DFT results

| compound | system | method | remark | result |
|---|---|---|---|---|
| a-InZnO (In:Zn = 2:1) | In atom (bonded to 5 O; 2.38 Å from the defect) at interstitial H (charge -1; as a hydroxyl; nearest metals In at 2.4 Å, In at 2.7 Å, In at 2.7 Å, In at 3.3 Å and In at 3.4 Å) | r²SCAN | such values missed their lab check, which had only other elements; a learned potential made the glass; it may ionize in a larger cell; metals trap two of the electrons, and in HSE06 such forms are almost never as stable as charge +1; the sign means little, as η is near 1 | ¹¹⁵In quadrupole coupling C_Q (eQV_zz/h) 254 MHz; quadrupolar asymmetry parameter η_Q 0.94 |
| In-Ga-Zn oxide (amorphous, 10:1:1 metal atomic ratio) | In atom (bonded to 6 O; to 5 O without the defect; 2.84 Å from the defect) at two interstitial H from a split H2 (charge 0; as one H on metal and a hydroxyl; the metals nearest to either H are In at 1.9 Å, In at 2.0 Å, In at 2.5 Å, In at 2.6 Å and In at 2.7 Å) | LAK on r2SCAN geometries | such values missed their lab check, which had only other elements; a learned potential made the glass | ¹¹⁵In quadrupole coupling C_Q (eQV_zz/h) 303 MHz |
| amorphous In-Zn oxide (In:Zn = 1:3) | In atom (bonded to 6 O; 3.05 Å from the defect) at interstitial H (charge -1; as a hydroxyl; nearest metals In at 2.4 Å, In at 2.5 Å, Zn at 2.6 Å, Zn at 2.8 Å and In at 3.0 Å) | HSE06 on r2SCAN geometries | such values missed their lab check, which had only other elements; a learned potential made the glass; it may ionize in a larger cell; metals trap two of the electrons, and in HSE06 such forms are almost never as stable as charge +1 | ¹¹⁵In quadrupole coupling C_Q (eQV_zz/h) 211 MHz |
| In-Ga-Zn oxide (amorphous, 1:3:2 metal atomic ratio) | In atom (bonded to 5 O; 2.54 Å from the defect) at interstitial H (charge +1; as a hydroxyl; nearest metals Ga at 2.4 Å, In at 2.5 Å, In at 2.5 Å, Zn at 2.7 Å and Ga at 2.9 Å) | LAK on r2SCAN geometries | such values missed their lab check, which had only other elements; a learned potential made the glass | ¹¹⁵In quadrupole coupling C_Q (eQV_zz/h) -245 MHz |
| a-InGaO (In:Ga = 1:2) | In atom (bonded to 6 O; 3.98 Å from the defect) at interstitial H (charge -1; as a hydroxyl; nearest metals In at 2.5 Å, In at 2.5 Å, Ga at 2.5 Å, Ga at 2.6 Å and In at 2.6 Å) | LAK on r2SCAN geometries | such values missed their lab check, which had only other elements; a learned potential made the glass; metals trap two of the electrons, and in HSE06 such forms are almost never as stable as charge +1 | ¹¹⁵In quadrupole coupling C_Q (eQV_zz/h) 275 MHz |
| a-InGaO (In:Ga = 2:1) | In atom (bonded to 5 O; 3.70 Å from the defect) at interstitial H (charge -1; as a hydroxyl; nearest metals Ga at 2.5 Å, In at 2.6 Å, In at 2.7 Å, Ga at 2.8 Å and In at 3.5 Å) | r²SCAN | such values missed their lab check, which had only other elements; a learned potential made the glass; it may ionize in a larger cell; metals trap two of the electrons, and in HSE06 such forms are almost never as stable as charge +1 | ¹¹⁵In quadrupole coupling C_Q (eQV_zz/h) -365 MHz; quadrupolar asymmetry parameter η_Q 0.78 |
| amorphous In-Zn oxide (In:Zn = 5:1) | In atom (bonded to 5 O; 3.75 Å from the defect) at an O vacancy (charge 0; the missing O was bonded to 2 In and 1 Zn; nearest metals Zn at 1.7 Å, In at 2.1 Å, In at 2.5 Å, Zn at 2.7 Å and In at 3.0 Å) | HSE06 on r2SCAN geometries | such values missed their lab check, which had only other elements; a learned potential made the glass; it may ionize in a larger cell | ¹¹⁵In quadrupole coupling C_Q (eQV_zz/h) 248 MHz |
| In-Ga-Zn oxide (amorphous, 2:1:3 metal atomic ratio) | In atom (bonded to 6 O; 3.88 Å from the defect) at an O vacancy with one H 2.6 Å away (charge -1; as H on metal; the missing O was bonded to 3 In and 1 Zn; the metals nearest to the vacant site are In at 1.8 Å, Zn at 2.3 Å, In at 2.3 Å, In at 2.6 Å and Zn at 2.8 Å) | r²SCAN | such values missed their lab check, which had only other elements; a learned potential made the glass; it may ionize in a larger cell; metals trap two of the electrons, and in HSE06 such forms are almost never as stable as charge +1 | ¹¹⁵In quadrupole coupling C_Q (eQV_zz/h) 227 MHz; quadrupolar asymmetry parameter η_Q 0.72 |
| amorphous In-Ga oxide (In:Ga = 1:1) | In atom (bonded to 6 O at 2.10 to 2.25 Å), defect-free, quenched sample 7 | LAK on r2SCAN geometries | such values missed their lab check, which had only other elements; a learned potential made the glass | ¹¹⁵In quadrupole coupling C_Q (eQV_zz/h) 60 MHz |
| a-InZnO (In:Zn = 1:5) | In atom (bonded to 4 O; 3.70 Å from the defect) at an O vacancy holding two H (charge 0; as two H on metals; the missing O was bonded to 2 In and 2 Zn; nearest metals Zn at 1.9 Å, In at 2.2 Å, In at 2.5 Å, Zn at 2.7 Å and Zn at 3.6 Å) | LAK on r2SCAN geometries | such values missed their lab check, which had only other elements; a learned potential made the glass | ¹¹⁵In quadrupole coupling C_Q (eQV_zz/h) -201 MHz |
| amorphous In-Ga-Zn oxide (In:Ga:Zn = 2:3:1) | In atom (bonded to 5 O and 1 H; to 6 O without the defect; 2.16 Å from the defect) at interstitial H (charge -1; as H on metal; nearest metals Ga at 1.7 Å, In at 2.2 Å, Ga at 2.8 Å, Zn at 2.9 Å and In at 3.0 Å) | r²SCAN | such values missed their lab check, which had only other elements; a learned potential made the glass; usually not the lowest form at this charge; includes a lasting rearrangement of the glass | ¹¹⁵In quadrupole coupling C_Q (eQV_zz/h) 106 MHz; quadrupolar asymmetry parameter η_Q 0.81 |
| a-InZnO (In:Zn = 1:2) | In atom (bonded to 5 O at 2.06 to 2.30 Å), no defects, quench #4 | r2SCAN with semicore states | such values missed their lab check, which had only other elements; a learned potential made the glass | ¹¹⁵In quadrupole coupling C_Q (eQV_zz/h) 182 MHz |
| a-InGaO (In:Ga = 3:1) | In atom (bonded to 6 O; 3.60 Å from the defect) at an O vacancy with one H 2.6 Å away (charge -1; as H on metal; the missing O was bonded to 3 In; the metals nearest to the vacant site are In at 1.6 Å, In at 2.2 Å, In at 2.5 Å, In at 2.8 Å and Ga at 3.0 Å) | LAK on r2SCAN geometries | such values missed their lab check, which had only other elements; a learned potential made the glass; it may ionize in a larger cell; metals trap two of the electrons, and in HSE06 such forms are almost never as stable as charge +1 | ¹¹⁵In quadrupole coupling C_Q (eQV_zz/h) -175 MHz |
| In-Ga-Zn oxide (amorphous, 3:1:1 metal atomic ratio) | In atom (neighbours O at 2.04, 2.05, 2.09, 2.10 and 2.45 Å; nearest metal Ga at 2.92 Å; 2.27 Å from the defect) at an O vacancy (charge +2; the missing O was bonded to 2 In and 1 Ga; nearest metals Ga at 1.7 Å, In at 2.1 Å, In at 2.3 Å, In at 3.2 Å and Ga at 3.3 Å) | r²SCAN | such values missed their lab check, which had only other elements; a learned potential made the glass | ¹¹⁵In quadrupole coupling C_Q (eQV_zz/h) 192 MHz; quadrupolar asymmetry parameter η_Q 0.44 |
| amorphous InGaZnO4 | In atom (bonded to 5 O; 3.75 Å from the defect) at interstitial H (charge -1; as H on metal; nearest metals In at 1.8 Å, In at 2.2 Å, Zn at 2.4 Å, Ga at 3.1 Å and Ga at 3.3 Å) | HSE06 on r2SCAN geometries | such values missed their lab check, which had only other elements; a learned potential made the glass; usually not the lowest form at this charge; includes a lasting rearrangement of the glass | ¹¹⁵In quadrupole coupling C_Q (eQV_zz/h) 256 MHz |
| In-Ga-Zn oxide (amorphous, 2:1:2 metal atomic ratio) | In atom (bonded to 5 O; 3.63 Å from the defect) at interstitial H (charge -1; as a hydroxyl; nearest metals In at 2.6 Å, Zn at 2.6 Å, Zn at 2.6 Å, In at 2.7 Å and In at 2.8 Å) | LAK on r2SCAN geometries | such values missed their lab check, which had only other elements; a learned potential made the glass; it may ionize in a larger cell; metals trap two of the electrons, and in HSE06 such forms are almost never as stable as charge +1 | ¹¹⁵In quadrupole coupling C_Q (eQV_zz/h) 171 MHz |
| amorphous In2O3 | In atom (with a share of the trapped electrons; neighbours O at 2.10, 2.18 and 2.26 Å; nearest metal In at 2.85 Å; 2.63 Å from the defect) at interstitial H (charge -1; as a hydroxyl; nearest metals In at 2.6 Å, In at 2.7 Å, In at 2.8 Å, In at 3.5 Å and In at 3.6 Å) | r²SCAN | such values missed their lab check, which had only other elements; a learned potential made the glass; the structure isn't a minimum in HSE06; it may ionize in a larger cell; metals trap two of the electrons, and in HSE06 such forms are almost never as stable as charge +1; includes a lasting rearrangement of the glass | ¹¹⁵In quadrupole coupling C_Q (eQV_zz/h) -291 MHz; quadrupolar asymmetry parameter η_Q 0.86 |
| In-Ga-Zn oxide (amorphous, 4:1:1 metal atomic ratio) | In atom (bonded to 4 O and 1 H; to 5 O without the defect; 2.12 Å from the defect) at an O vacancy holding one H (charge +1; as H on metal; the missing O was bonded to 3 In; nearest metals In at 2.1 Å, In at 2.2 Å, In at 2.2 Å, In at 3.0 Å and In at 3.5 Å) | LAK on r2SCAN geometries | such values missed their lab check, which had only other elements; a learned potential made the glass | ¹¹⁵In quadrupole coupling C_Q (eQV_zz/h) 390 MHz |
| In-Ga-Zn oxide (amorphous, 1:2:1 metal atomic ratio) | In atom (bonded to 6 O; to 5 O without the defect; 3.60 Å from the defect) at an O vacancy holding one H (charge +1; as H on metal; the missing O was bonded to 1 In and 2 Ga; nearest metals Ga at 1.9 Å, In at 2.1 Å, Ga at 2.4 Å, Zn at 2.8 Å and In at 3.6 Å) | HSE06 on r2SCAN geometries | such values missed their lab check, which had only other elements; a learned potential made the glass | ¹¹⁵In quadrupole coupling C_Q (eQV_zz/h) 358 MHz |
| In-Ga-Zn oxide (amorphous, 3:2:1 metal atomic ratio) | In atom (bonded to 6 O; 2.56 Å from the defect) at interstitial H (charge -1; as a hydroxyl; nearest metals In at 2.6 Å, In at 2.6 Å, Ga at 2.7 Å, In at 2.7 Å and Ga at 3.0 Å) | LAK on r2SCAN geometries | such values missed their lab check, which had only other elements; a learned potential made the glass; it may ionize in a larger cell; metals trap two of the electrons, and in HSE06 such forms are almost never as stable as charge +1 | ¹¹⁵In quadrupole coupling C_Q (eQV_zz/h) -140 MHz |
| a-InGaO (In:Ga = 1:5) | In atom (bonded to 6 O at 2.10 to 2.36 Å), no defects, quench #5 | LAK on r2SCAN geometries | such values missed their lab check, which had only other elements; a learned potential made the glass | ¹¹⁵In quadrupole coupling C_Q (eQV_zz/h) 184 MHz |